Relaxed structures from a DFT study of W on Si's site near the interface of SiO2 on Si3N4

They can include metastable forms and reference structures, such as a clean host or a free molecule. Learned potentials proposed many of the starting structures, and made any amorphous part.

A periodic cell (H22N162O150Si193W, charge -1, net moment 1 μB), relaxed in HSE06:
528
Lattice="11.3 11.3 0 -11.3 11.3 0 0.0291 0.0511 25.4063" pbc="T T T"
O 8.438 8.864 0.01
O -5.01 10.152 0.144
N 1.717 6.454 0.25
Si -4.434 8.636 0.244
O 6.322 10.162 0.153
Si 6.891 8.643 0.271
Si -8.082 9.737 0.316
Si 3.219 9.732 0.297
O -0.796 10.61 0.334
O 10.526 10.589 0.347
O -2.325 5.94 0.363
N -0.603 7.902 0.444
O -2.296 17.221 0.371
N 1.803 17.773 0.361
N -0.567 19.168 0.451
Si -1.661 2.223 0.677
Si -1.665 13.549 0.709
N -7.104 8.374 0.819
N 4.208 8.401 0.833
O 4.994 17.232 0.807
O -0.194 2.874 0.906
O 5.022 5.98 0.853
N 1.681 9.274 0.87
N 1.686 20.565 0.892
Si 1.167 1.923 1.018
O -0.215 14.249 0.955
N -7.518 11.143 1.104
N 3.778 11.155 1.085
Si 1.155 13.327 1.065
Si -5.192 16.117 1.102
Si 6.126 16.108 1.094
Si 3.502 3.815 1.174
N -2.977 3.09 1.294
Si -5.789 10.918 1.296
Si 5.51 10.922 1.286
N -2.992 14.397 1.305
Si 3.483 15.137 1.336
Si -1.294 6.63 1.401
Si -1.288 17.921 1.419
O -8.732 13.829 1.541
N -5.03 12.344 1.631
N 6.27 12.351 1.621
O 2.556 13.85 1.681
N 5.091 14.825 1.738
N -4.666 7.968 1.83
N -2.033 12.173 1.849
N 9.265 12.156 1.843
N -6.214 14.832 1.752
Si 1.518 6.098 1.872
N 6.646 7.998 1.862
Si -0.673 11.131 1.896
Si 10.628 11.123 1.908
N -0.115 5.498 1.979
N -0.093 16.811 2.013
Si 1.527 17.436 1.98
Si -3.524 12.903 2.091
Si 7.783 12.898 2.078
N 2.713 4.931 2.229
N 0.684 12.188 2.222
N 0.691 0.863 2.253
N 2.718 16.266 2.349
N -4.178 5.283 2.433
Si -6.26 8.421 2.377
Si 5.043 8.441 2.382
N -4.18 16.591 2.44
Si 1.313 9.18 2.557
Si 1.308 20.493 2.585
Si -5.788 13.475 2.723
Si 5.526 13.464 2.726
Si -3.247 3.893 2.795
N -6.088 10.057 2.812
N 5.209 10.082 2.812
Si -3.266 15.2 2.807
N -2.143 7.113 2.902
H -1.017 9.052 2.932
N -0.305 9.77 2.858
Si -7.54 11.017 2.892
Si 3.753 11.028 2.877
N -2.142 18.409 2.911
H -1.022 20.338 2.947
N -0.315 21.06 2.872
Si -3.894 6.925 2.95
N 1.48 7.521 3.023
Si -3.901 18.231 2.959
N 1.481 18.843 3.089
Si -0.304 4.609 3.433
N -4.225 13.853 3.422
N 7.085 13.853 3.412
H 3.627 6.914 3.457
N -8.909 10.176 3.524
N 2.385 10.177 3.506
Si -0.318 15.918 3.462
H 3.625 18.195 3.47
N -6.997 12.564 3.627
N 4.306 12.577 3.631
N 0.902 3.421 3.706
N -1.795 3.844 3.735
N -6.888 7.485 3.689
N 4.407 7.507 3.692
N 0.879 14.725 3.749
N -1.807 15.149 3.744
Si 0.715 1.697 3.827
Si 2.419 4.231 3.757
Si 0.714 12.994 3.829
Si 2.382 15.538 3.856
H -1.572 1.86 4.09
H -1.565 13.174 4.093
N -0.83 12.585 4.449
N -0.827 1.295 4.464
Si -1.629 6.707 4.527
Si -1.644 18.011 4.541
N -0.123 5.984 4.627
N -4.468 7.372 4.579
N 6.828 7.375 4.589
N 2.445 5.655 4.656
Si 1.363 6.898 4.665
N 2.417 16.964 4.74
N -0.136 17.294 4.653
Si 1.346 18.215 4.73
N 3.446 3.518 4.945
N -9.341 12.44 4.914
N 1.964 12.435 4.902
N 3.429 14.821 5.004
N -2.847 5.548 5.112
Si -9.406 10.716 5.101
Si 1.893 10.708 5.087
Si -7.776 13.159 5.091
Si 3.526 13.157 5.103
N -2.86 16.849 5.124
Si -6.05 7.199 5.154
Si 5.243 7.202 5.152
H -3.878 13.76 5.194
H 7.421 13.765 5.192
Si -2.256 4.011 5.445
Si -2.267 15.315 5.457
N 0.326 10.412 5.67
N 0.326 21.706 5.676
N -2.024 7.771 5.84
Si -1.015 11.607 5.775
Si 10.285 11.604 5.779
Si 3.304 4.975 5.908
Si -3.503 6.841 5.914
Si -3.518 18.141 5.927
N -2.036 19.069 5.855
N 4.861 5.659 6.009
N -3.235 14.005 5.958
N 8.066 14.009 5.954
Si 3.314 16.285 5.963
N 4.874 16.959 6.017
N 1.875 7.67 6.17
N -8.226 10.136 6.241
N 3.063 10.133 6.24
N 1.864 18.992 6.219
H -0.422 4.968 6.346
N -2.376 10.678 6.267
N 8.92 10.674 6.271
H -5.746 10.667 6.419
H 5.546 10.658 6.428
H -0.447 16.294 6.36
N -1.108 4.283 6.641
N -6.23 8.267 6.551
N 5.061 8.267 6.55
N -7.122 12.832 6.675
N 4.177 12.824 6.683
N -1.12 15.595 6.652
Si -7.938 8.518 6.796
Si 3.352 8.508 6.776
Si -1.999 9.08 6.881
Si -2.011 20.377 6.892
Si -7.02 11.129 6.964
Si 4.272 11.121 6.97
N -0.573 0.838 7.323
N 2.274 5.15 7.328
N -0.568 12.149 7.314
N -4.289 6.546 7.388
Si 0.358 10.639 7.373
N 2.292 16.466 7.377
Si -5.521 16.567 7.423
Si 5.802 16.564 7.424
N -4.307 17.846 7.399
Si 0.351 21.927 7.379
Si -3.831 13.787 7.545
Si 7.473 13.782 7.541
N -5.237 14.841 7.647
N 6.067 14.834 7.646
Si 1.829 6.775 7.704
N -3.6 9.155 7.728
N 7.685 9.153 7.731
Si -3.317 10.89 7.739
Si 7.974 10.885 7.739
Si 1.842 18.088 7.745
Si -4.963 8.126 7.838
Si 6.317 8.128 7.843
N -0.536 9.283 7.941
N -4.501 12.166 7.912
N 6.796 12.164 7.912
N -0.546 20.574 7.95
N -9.666 11.496 8.131
N 1.632 11.508 8.139
Si -6.621 13.841 8.076
Si 4.681 13.838 8.081
Si -1.04 3.783 8.232
Si -1.042 15.093 8.242
N 0.593 3.145 8.27
N 3.156 7.677 8.307
N 0.592 14.455 8.272
N 3.179 18.986 8.328
Si 0.54 1.483 8.403
Si 0.534 12.792 8.406
N -2.366 2.704 8.496
N -2.371 14.017 8.5
Si 1.964 4.06 8.605
Si 1.964 15.36 8.629
N -7.082 10.837 8.692
N 4.211 10.84 8.698
N 4.89 5.537 8.842
N 4.918 16.834 8.844
N 0.584 6.944 8.912
N -8.031 14.383 8.869
N 3.273 14.384 8.878
N 0.594 18.245 8.943
N 8.875 11.143 9.177
N -2.418 11.159 9.177
Si -5.635 11.665 9.227
Si 5.662 11.664 9.229
Si 0.247 8.595 9.283
Si 0.238 19.896 9.295
Si 4.287 7.012 9.43
Si -8.705 10.96 9.421
Si 2.592 10.967 9.428
Si 4.315 18.308 9.434
N -5.661 8.134 9.453
N 5.607 8.143 9.457
N -1.075 4.854 9.573
Si 9.418 12.737 9.559
Si -1.889 12.756 9.567
N -1.072 16.156 9.59
H -6.03 16.283 9.599
H 5.288 16.274 9.601
N -6.208 13.151 9.699
N 5.096 13.152 9.705
N 1.694 9.543 9.857
N 1.69 20.84 9.853
N -0.206 1.246 9.957
N -0.212 12.566 9.963
H -1.911 4.803 10.134
N 1.718 4.839 10.136
H -1.922 16.131 10.132
Si 0.25 5.74 10.18
N 1.714 16.127 10.163
Si 0.254 17.037 10.203
N -4.823 10.643 10.284
N 6.467 10.641 10.29
Si -7.74 13.589 10.4
Si 3.567 13.592 10.41
Si -3.241 11.181 10.666
Si 8.053 11.173 10.668
N -8.891 12.285 10.653
N 2.407 12.293 10.663
Si -5.399 9.125 10.827
Si 5.867 9.132 10.836
N -0.394 8.674 10.874
N -0.393 19.971 10.892
N 3.866 6.489 11.031
H -2.502 7.034 11.031
N -2.859 12.88 10.962
N 8.454 12.865 10.956
N 3.88 17.78 11.026
H -2.492 18.322 11.032
Si 2.925 5.019 11.334
Si 2.934 16.319 11.343
Si 0.656 0.844 11.357
Si 0.649 12.163 11.363
Si 1.169 9.21 11.452
Si 1.181 20.499 11.451
N -7.649 14.765 11.699
N 3.669 14.774 11.706
N -0.13 6.248 11.82
Si -1.325 7.533 11.754
N -0.12 17.55 11.843
Si -1.325 18.826 11.769
O -4.21 8.749 11.905
O 7.05 8.737 11.915
N -6.787 9.142 11.898
N 4.476 9.162 11.911
N -2.57 10.77 12.22
N 8.701 10.757 12.23
Si -7.515 7.623 12.307
Si 3.76 7.633 12.315
N -10.335 10.662 12.261
N 0.94 10.678 12.26
N 2.035 8.012 12.384
N 2.059 19.312 12.385
Si -2.215 12.486 12.474
Si 9.083 12.471 12.474
N -0.499 1.57 12.576
N -0.51 12.908 12.586
O 2.223 5.409 12.762
O 2.246 16.721 12.773
Si 1.15 6.614 12.92
O 5.609 16.028 12.947
Si 1.17 17.922 12.93
Si -3.827 9.941 12.989
Si 7.435 9.934 12.993
N -5.179 11.059 13.009
N 6.086 11.058 13.017
O -5.754 16.022 12.992
N -1.685 8.161 13.309
Si -6.637 10.217 13.285
Si 4.613 10.238 13.306
Si -6.83 14.805 13.264
Si 4.516 14.835 13.253
N -1.718 19.438 13.32
O -7.976 11.102 13.444
H -1.101 8.964 13.516
O 3.266 11.12 13.494
H -1.141 20.243 13.54
O -3.27 12.964 13.64
O 8.005 12.979 13.607
O -5.923 13.524 13.595
O 5.372 13.527 13.591
N -6.633 7.044 13.752
N 4.632 7.061 13.77
Si -9.525 10.736 13.751
Si 1.704 10.757 13.776
Si -5.279 5.956 13.919
O -3.838 6.756 13.888
Si -4.792 12.449 13.933
Si 6.499 12.45 13.927
O -3.884 18.021 13.945
Si -5.343 17.247 13.966
Si 0.091 1.801 14.14
Si 0.108 13.199 14.131
O 1.137 14.433 14.221
O 0.954 3.139 14.38
O 0.838 6.894 14.498
Si -2.88 7.946 14.516
O 0.86 18.209 14.507
Si -2.919 19.229 14.526
O 3.483 3.668 14.581
O 1.505 9.437 14.648
N 7.553 9.437 14.641
N -3.713 9.451 14.64
O -10.197 11.921 14.56
O 0.954 11.899 14.598
O 3.578 15.049 14.603
O 1.567 20.743 14.667
N -6.424 9.543 14.878
N 4.844 9.562 14.898
O -1.154 1.671 15.137
Si -6.759 7.92 15.238
O -1.072 13.429 15.189
O -5.076 5.164 15.329
Si 4.502 7.939 15.256
Si 1.516 8.041 15.445
O -4.891 11.836 15.446
O 6.409 11.841 15.443
Si 2.222 14.638 15.422
O -5.2 16.462 15.39
Si 2.156 3.313 15.476
Si 1.56 19.344 15.455
Si -5 10.202 15.622
Si 6.283 10.208 15.626
O 3.032 7.658 15.836
O 3.074 18.939 15.835
O -2.188 7.784 15.961
O -2.204 19.083 15.965
O -5.638 7.407 16.319
O -8.937 13.224 16.331
O 2.382 13.23 16.255
O 5.611 7.423 16.352
O 1.567 4.448 16.513
O 1.55 15.74 16.455
Si -1.131 1.914 16.724
Si -4.937 5.98 16.715
Si -1.078 13.326 16.795
O -0.793 17.138 16.828
Si -5.004 17.291 16.764
O -0.722 5.929 16.907
O 0.799 8.301 16.856
O 0.84 19.575 16.872
O -0.859 3.455 16.986
O -5.155 9.996 17.236
O 6.155 10.006 17.241
O 8.712 12.82 17.228
O -2.583 12.972 17.186
Si -2.015 18.107 17.236
Si 0.153 4.646 17.344
O -3.448 6.117 17.338
Si -1.987 6.849 17.263
O 0.055 12.293 17.283
O -3.484 17.403 17.315
O 0.055 1.071 17.409
O 1.956 10.626 17.45
Si 1.664 12.239 17.375
Si 0.224 16.017 17.393
O -9.383 10.621 17.521
Si -9.643 12.248 17.463
O -0.691 14.709 17.485
O 5.493 16.447 17.747
O -5.822 16.507 17.876
Si 1.228 9.297 18.076
Si 1.196 20.576 18.112
O -6.643 14.12 18.393
O 4.676 14.117 18.378
Si -5.461 10.804 18.619
Si 5.818 10.786 18.632
Si 7.955 13.096 18.611
Si -3.353 13.157 18.584
O 7.27 14.564 18.62
O -1.677 7.587 18.68
O -0.185 9.731 18.745
O -4.463 12.036 18.688
O 2.253 12.901 18.733
O -4.073 14.604 18.708
Si 5.799 15.228 18.746
O -1.667 18.81 18.664
O -0.242 20.99 18.736
O -6.913 11.496 18.792
O 4.363 11.482 18.756
O 6.807 12.021 18.773
O -9.04 12.877 18.822
Si -5.563 15.244 18.836
O 0.357 4.68 18.914
O 0.579 16.418 18.901
O 2.162 8.465 19.125
Si 3.819 12.965 19.131
Si -7.471 12.972 19.186
O 2.076 19.725 19.203
Si -1.308 8.902 19.57
Si -1.351 20.14 19.559
O -2.269 12.84 19.727
O -2.718 9.647 19.804
O 8.53 9.564 19.786
O 9.019 12.823 19.779
O 6.009 9.836 19.934
O -5.247 9.867 19.927
O 5.723 15.946 20.181
O 3.821 17.883 20.204
O 3.737 6.527 20.314
O -5.745 15.857 20.309
Si 2.403 7.468 20.411
Si 0.641 4.896 20.5
O 1.133 6.466 20.514
Si 0.727 16.291 20.504
Si 2.494 18.791 20.483
O 1.834 3.824 20.737
O 3.914 13.433 20.671
O -7.359 13.458 20.72
O 1.83 15.131 20.723
Si 7.339 9.823 20.87
Si -3.926 9.877 20.872
O 1.304 17.759 20.925
O -0.679 8.809 21.071
Si 4.824 16.938 21.083
O -0.719 20.031 21.06
Si 4.712 5.594 21.223
O -0.746 4.453 21.274
Si -2.349 12.329 21.26
Si 8.946 12.272 21.301
O -0.653 15.867 21.297
O 7.644 11.294 21.525
O -3.651 11.362 21.515
Si 3.123 14.563 21.51
Si 3.043 3.191 21.588
O 10.217 11.331 21.616
O -1.071 11.417 21.613
O 2.709 8.429 21.69
O 2.877 19.762 21.73
O 5.75 6.5 22.035
O -5.525 6.565 21.973
O -4.039 8.73 22.012
O 7.225 8.675 22.002
O -2.355 13.745 22.048
O 3.978 15.865 21.962
O 8.951 13.649 22.14
O 3.834 4.542 22.155
Si -0.462 10.022 22.156
Si -0.475 21.238 22.151
O 1.111 10.352 22.381
O 1.103 21.542 22.362
Si -1.261 3.515 22.522
Si -1.265 14.877 22.474
O -8.745 13.606 22.808
O 2.652 13.776 22.813
O 1.151 5.524 22.883
Si -4.497 7.417 22.875
Si 6.781 7.384 22.908
Si -9.118 9.21 22.975
Si 2.143 9.239 22.96
O -0.021 14.002 22.998
O -0.013 2.71 23.098
O -3.232 6.484 23.273
O -3.227 17.764 23.271
O -1.209 9.537 23.499
O -1.169 20.746 23.519
O -2.004 4.322 23.723
Si 1.4 14.25 23.684
O -1.964 15.643 23.718
O 1.173 8.264 23.798
O 1.453 15.927 23.76
O 1.281 19.444 23.808
Si 1.419 2.844 23.868
O 3.754 6.682 23.991
O 3.212 9.828 24.047
O 3.678 17.847 24.02
W 2.298 5.311 24.138
O -8.084 9.829 24.07
Si -2.986 5.371 24.442
N -5.193 7.794 24.396
N 6.158 7.792 24.442
Si -2.983 16.669 24.453
Si 2.543 16.807 24.595
H -1.755 13.118 24.743
H 9.486 13.077 24.726
O 1.421 1.535 24.904
O 1.498 13.196 24.91
O 3.655 4.178 25.033
O -4.393 4.77 25.031
O -4.381 16.068 25.046
Si -6.594 7.172 25.145
Si -1.349 9.298 25.088
Si -1.323 20.576 25.114
Si 4.712 7.184 25.158
O 3.356 15.54 25.195
O -2.87 8.92 25.348
Si 1.053 8.006 25.374
Si 1.084 19.291 25.399
